[r2SCAN+D3(BJ)] monoclinic C₃₄H₂₂S₄ [C2/m], pressure: 1.5 GPa (remark: doubtful): electron effective mass = 1.59 electron masses
[PBEsol] monoclinic CaO₆Cl₂ [C2/c]: formation energy = -0.84 eV per atom; vs experiment: CaO6Cl2 (phase not stated): formation enthalpy -757 kJ/mol (single crystal, 298 K)
[BEEF-vdW] trigonal In₄B₂As₅Sb [P3m1]: shear modulus (Hill average) = 17.10 GPa, Young's modulus (Hill average) = 46.10 GPa, elastic constant C11 = 63.95 GPa, elastic constant C12 = 44.58 GPa, elastic constant C13 = 32.29 GPa, elastic constant C33 = 118.1 GPa
[HSE06] Mn3Ag2 [I4/mmm]: magnetic moment = 2.64 μB per atom
[r2SCANh] tetragonal PbGeSi₄N₈ [I4̄], [100], [001] shear strain component = +1.5%: calculated smallest direct gap = 3.371 eV
[PBEsol] tetragonal K₂MnFCl₄ [P4/mmm]: reflectance at 589 nm = 11.00 %, refractive index at 589 nm = 1.978, extinction coefficient at 589 nm = 0.148, refractive index at 193 nm = 1.790, extinction coefficient at 193 nm = 0.194
[MS1] ZrSnPtSe6 [P3m1] (remark: doubtful: it includes the strain energy of another functional's geometry): formation energy = -0.70 eV per atom
[PBEsol] valentinite (Sb₂O₃), uniaxially strained by -2.25% along [001], zero transverse strain: mean distance to the nearest neighbour = 2.019 Å, shortest distance from Sb to its first shell of neighbours = 2.007 Å, longest distance from Sb to its first shell of neighbours = 2.070 Å
[HSE06] tetragonal TaW₆Ti [P4/mmm]: elastic constant C33 = 428.3 GPa, elastic constant C44 = 74.23 GPa, Poisson's ratio (Hill average) = 0.357, longitudinal speed of sound in a polycrystal = 4.832 km/s, transverse speed of sound in a polycrystal = 2.279 km/s, elastic Debye temperature = 303.4 K
[r2SCAN+rVV10] monoclinic MgZnBiSbN₄ [Pc], biaxially strained by +1% in the (001) plane: calculated smallest direct gap = 1.772 eV
[DD-RSH-CAM+SOC] monoclinic C₈H₁₉AlCl₂N₂ [P2₁]: calculated band gap = 7.78 eV
[PBEsol] rhombohedral LaMgPS [R3̄m]: electron effective mass = 0.41 electron masses